| formula | space group | system | functional | remark | result |
|---|---|---|---|---|---|
| Ti2N | P42/mnm | interstitial C, most stable site, C taken from CH4 with release of H2 | PBEsol on rescaled r2SCAN geometries | not checked against measurements; the lowest interstitial has a host atom off its site, which may take a high barrier to reach; in the undisturbed crystal it would dissolve less, bind to vacancies much more strongly and perhaps move faster | solution energy without ZPE correction 0.87 eV; solution energy with zero-point vibrational energy (ZPVE) evaluated at the r2SCAN level 0.33 eV |
| amorphous SiO2 with 4.1 F per nm² | - | ligand transfer F* + HCl → Cl* + HF, which hands Cl to a top Si atom (originally bonded to 3 O and 1 F), 1.45 nm² cell | HSE06-D3(BJ)//r2SCAN+rVV10 | not checked against measurements; one patch of a glass that a learned potential made | pre-reaction adsorption energy, negative for a bound state -0.31 eV; reaction energy at infinite separation of both reactants and products 0.47 eV; reaction energy to the adsorbed products, referenced to the separated reactants, excluding desorption 0.22 eV; energy change on desorption of the gaseous product 0.25 eV |
| zinc-blende Si0.5Ge0.5 | #216 | Pd at the Si position, an ordered alloy, net spin 0 μB at charge 0 and 1 μB at charge -1 | DD-r2SCAN | the same atoms are lower as another defect; the spin is unsure; other motions may carry the capture; the carrier changes its orbital on the way; such barriers missed their lab check, and real ones can be far lower | Marcus barrier for valence-band hole capture by the -1 charge state 0.55 eV |
| gas-phase reaction W(OEt)6 → W(OH)(OEt)5 + C2H4 | - | - | PBE0-D3(BJ) | not checked against measurements | enthalpy of reaction at 298 K 78.9 kJ/mol; entropy change of the reaction at 298 K and 1 bar 173 J/(mol K) |
| scandium monosilicide | #63 | Sc vacancy | PBEsol + dilute-defect thermodynamics | not checked against measurements | low-T effective defect formation energy, E_f^eff, for the on-stoichiometry crystal 2.26 eV |
| 1L-MoS2 after S → F exchange of 8.6 S per nm² | - | removal of one surface atom as SF4(g), 1.40 nm² cell | HSE06//r2SCAN+rVV10 | not checked against measurements; a rebuilt layer, which a real surface needn't reach; an upper bound | lowest-energy removal cost among the sites examined, any ligands taken off the surface 14.26 eV |
| 0.25 ML O(hcp)/Ru(0001) in the (2×2) phase | - | aniline adsorbed, 1.01 nm² cell | r2SCAN+rVV10 | not checked against measurements | molecular ΔE_ads (negative for binding) -1.77 eV |
| initially bare Ir(111), after adsorbing 3.9 N per nm² | - | reaction 1/2 N2(g) → N(surface), 0.76 nm² cell | RPBE//r2SCAN+rVV10 | r2SCAN+rVV10 missed its lab check | average ΔE of reaction over the coverage range from zero to the present coverage 0.26 eV; average ΔE of reaction over the coverage range from 1.3 per nm² to the present coverage 0.31 eV |
| polar orthorhombic (space group No. 29) ZrO2 co-substituted with Gd (6.25% of cation sites) and Ce (3.12% of cation sites) plus compensating O-site vacancies (1.56% of O sites) | - | stress-free, one quasi-random Zr29Gd2CeO63 cell, single domain, axis 1 the long one and 3 along the polarization as counted from fluorite | DFT-PBEsol | not checked against measurements | d33 -2.5 pm/V; d31 -0.6 pm/V; d32 -3.5 pm/V; d15 -1.6 pm/V; d24 11.0 pm/V; substrate-clamped piezoelectric response d33,f along c -3.89 pm/V |
| gas-phase dissociative ionization e⁻ + ZnH(NEt2) → Zn(NEt2) + H⁺ + 2 e⁻ | - | - | PBE0-D3(BJ)//ωB97X-D3(BJ) | not checked against measurements | reaction threshold energy from thermochemistry at 0 K 17.02 eV |
| reaction CO* → C* + O* on Ni/Si-terminated NiSi(111) precovered with 13.0 Si per nm² | - | 1.16 nm² cell | rev-vdW-DF2 | the surface itself rearranges | r(C···O) of the scissile bond in the transition structure 1.72 Å; absolute value of the transition-state imaginary frequency, frozen slab 218 cm-1; q_ads(TS), net Bader charge -2.99 e; zero-point vibrational energy correction to the forward reaction barrier -0.04 eV |
| zirconium nitride | #225 | F interstitial defect, under 1 bar each of HF and H2, if no compound forms | DFT-r2SCAN | not checked against measurements | base-10 logarithm of the solid solubility of fluorine at 100 °C in atoms per matrix atom -39.4; base-10 logarithm of the solid solubility of fluorine at 400 °C in atoms per matrix atom -24.2; base-10 logarithm of the solid solubility of fluorine at 800 °C in atoms per matrix atom -17.0 |
| gas-phase reaction Ru(EtCp)Me(CO)2 → Ru(EtCp)(CO)2 + Me | - | - | r2SCAN-D4//PBE0-D3(BJ) | not checked against measurements | reaction enthalpy for bond cleavage at 298 K 215.9 kJ/mol |
| boron nitride | #216 | N vacancy, charge +2, spin 1/2, about Td symmetry, nucleus: B with 4 N at 1.55 to 1.57 Å, 2.57 Å from the atom with the most spin, mean of 12 alike | r2SCAN on HSE06 geometries | - | spin density integrated over the atom's Voronoi cell 0.003 electrons |
| monoclinic HfO2 | P21/c | vacancy of Hf next to interstitial H, in its lowest form at each charge | DD-r2SCAN | not checked against measurements | minimum eigenvalue of the elastic dipole tensor P(q = -3), electron chemical potential at the VBM (positive for a defect that expands the host) 2.3 eV; intermediate principal component of the defect elastic dipole in charge state -3, Fermi energy at the valence-band maximum, positive for a defect that expands the host 6.0 eV; P_max(q = -3, EF = E_VBM), largest eigenvalue of the elastic dipole tensor (positive = expansion) 18.0 eV |
| W-site vacancy in a freestanding trigonal-prismatic (2H) WTe2 monolayer | - | - | DFT-HSE06 | such sites, shapes and spins missed their lab check | M_tot (spin only, q = 0) 4 Bohr magnetons; M_tot (spin only, q = -1) 5 Bohr magnetons |
| the reaction cyclo[C(CH2CH3)(SiCl)CHCHCHCH]* → cyclo[C(CH2CH3)(Si)CHCHCHCH]* + Cl* on Si-terminated NiSi2(111) | - | - | optB88-vdW//rev-vdW-DF2 | the same calculation in rev-vdW-DF2 missed its lab check | forward barrier Ea,fwd, referenced to the adsorbed reactant 0.93 eV |
| amorphous In-Ga-Zn oxide (In:Ga:Zn = 2:1:2) | - | H atom (neighbours Zn at 1.70 Å (which has 4 O); nearest O at 2.32 and 2.50 Å) with the most spin in its sphere at interstitial H (charge 0; as H on metal; nearest metals Zn at 1.7 Å, Zn at 2.8 Å, Ga at 2.9 Å, In at 3.2 Å and In at 3.3 Å) | HSE06 on r2SCAN geometries | a learned potential made the glass; the structure isn't a minimum in HSE06; this form is never the stable one in HSE06 | s-channel spin population in the atom's projector augmented-wave sphere 0.280 electrons |
| non-crystalline Al2O3 with 7.2 surface OH groups per square nanometer | - | reaction O-H* + AlMe2(OiPr) → O-AlMe2* + iPrOH (AlMe2(OiPr) = isopropoxodimethylaluminium) at a full inhibitor layer of acetic acid (bound by AcOH + OH* → C2H3O2* + H2O; 5.4 per nm²), less one molecule per cell,, 1.11 nm² cell, gas at 10 Pa | transition-state theory on rev-vdW-DF2//r2SCAN+rVV10 | not checked against measurements; one patch of a glass that a learned potential made; the reference layer relaxed to a lower form; the slab has a lower form; with estimated vibrations | base-10 logarithm of the per-site net rate in s⁻¹ at 150 °C, assuming no competing reactions -8.6; base-10 logarithm of the per-site net rate in s⁻¹ at 250 °C, assuming no competing reactions -7.7; base-10 logarithm of the per-site net rate in s⁻¹ at 350 °C, assuming no competing reactions -7.2 |
| beta-silicon nitride | #176 | Fe_i diffusion, path: the lowest for long-range travel along one line, charge +1 | DFT-HSE06 | not checked against measurements | activation energy for migration 0.56 eV; migration volume (positive if pressure raises the barrier) 0.6 Å3 |
| reaction MoH2Cp2* → MoHCp2* + H* on Mo/N-terminated β-Mo2N(001) | - | - | optB88-vdW//rev-vdW-DF2 | this method puts whole depositions too far uphill | ΔE of reaction with adsorbates at infinite separation 0.29 eV |
| amorphous In-Ga-Zn-O (In:Ga:Zn = 3:1:1) | - | In atom (neighbours O at 2.06, 2.13, 2.16, 2.19 and 2.22 Å; nearest metal In at 3.22 Å; 2.58 Å from the defect) at an O vacancy holding one H (charge 0; as H on metal; the missing O was bonded to 4 In; nearest metals In at 2.1 Å, In at 2.1 Å, In at 2.6 Å, In at 2.6 Å and In at 2.9 Å) | LAK on r2SCAN geometries | a learned potential made the glass; it may ionize in a larger cell; this form is never the stable one in HSE06 | s-channel spin population in the atom's projector augmented-wave sphere 0.007 electrons; p component of the local spin magnetization in the PAW sphere 0.007 electrons; d spin density integrated over the atom's PAW sphere 0.006 electrons |
| gaseous Ru(dmbd)(CO) | - | name: carbonyl(2,3-dimethylbutadiene)ruthenium | binary-encounter-Bethe (BEB) theory on Hartree-Fock orbitals with an ωB97M-V threshold | not checked against measurements; Hartree-Fock's electronic state may differ from DFT's | σ_ion (total, electron impact, 8 eV) 0.163 Å²; σ_ion (total, electron impact, 10 eV) 0.711 Å²; σ_ion (total, electron impact, 12 eV) 1.94 Å²; σ_ion (total, electron impact, 15 eV) 4.06 Å²; σ_ion (total, electron impact, 20 eV) 8.72 Å²; σ_ion (total, electron impact, 30 eV) 15.8 Å² |
| Sn_i in a-SiN:H ([H] = 20 at.%) | - | charge +3, mean over cells' lowest sites | DFT-r2SCAN | this method missed its lab check; the glass is a bond-switching model; charge or spin leaves the guest in some cells; the guest binds to a flaw of the glass in some cells | distance between Sn and the closest atom 2.16 Å |